DFT results

When AlSb (F-43m) at 6.25% Si occupancy of the Sb site (1.1×10²¹ Si atoms per cm³) (periodic array of neutral dopants, at the undoped r2SCAN+rVV10 lattice, no spin-orbit coupling) is calculated with r2SCAN (remark: not checked against measurements), the doping-induced valence band edge shift (aligned at the host cores) is 0.117 eV, the Bloch spectral weight of the VB edge is 99 %, the proportion of the VBM wavefunction residing on Si is 3.9 %, the shift of the conduction band minimum on doping, referenced to the host atomic cores is 0.073 eV, the conduction-band-edge spectral weight after doping is 99 % and the Si character at the bottom of the conduction band is 1.4 %.